Calculated properties

Task: estimate the vdW-DF2 result for Ba4Cu3Ge20 [Pm-3n].
Answer: longitudinal speed of sound 3.54 km/s, transverse speed of sound 1.83 km/s and Debye temperature 205 K
Experiment gives Ba4Cu3Ge20 (Pm-3n) a Debye temperature of 258 K (clathrate, single crystal, single-crystal X-ray diffraction).